First-principles data

Compound & Space group & measured & Theory & Energy of formation [eV/atom] \\
\hline
tetragonal Ca$_{15}$Rh(O$_2$)$_{16}$ & I4/mmm, #139 & - & DFT (r2SCAN) & -1.9 \\
Cu11ZnGa4 & Cm & - & DFT (r2SCAN) & -0.1 \\
NaSr2Th2Os6Si6 & I4/mmm & - & DFT (r2SCAN) & -0.7 \\
tetragonal Zn₄TeSeS₂ & I4̄ & - & DFT (r2SCAN) & -0.8 \\
BiS2 & C2/m & - & vdW-DF-cx & -0.4 \\
BaAl2Se4 & I-4 & - & r2SCAN+rVV10 & -1.4 \\
cubic HfTe$_3$O$_8$ & Ia$\bar{3}$, #206 & - & hybrid DFT (HSE06) & -1.6 \\
monoclinic RaSc$_8$As$_4$Se$_6$ & P2/m, #10 & - & DFT (r2SCAN) & -1.8 \\
cubic Mg & Pm$\bar{3}$n, #223 & - & r2SCAN+rVV10 & 0.1 \\
trigonal Sr$_3$Bi$_8$ZnO$_{24}$ & P$\bar{3}$1m, #162 & - & r2SCAN+rVV10 & -1.4 \\
orthorhombic As$_2$Te$_3$ & Pnma, #62 & As2Te3 (C2/m): formation enthalpy = -9 kcal/mol, or -0.078 eV/atom (298 K) & r2SCAN+D4 & 0.0 \\
tetragonal Ba$_3$LaNi$_8$SiAs$_7$ & P4mm, #99 & - & DFT (r2SCAN) & -0.7 \\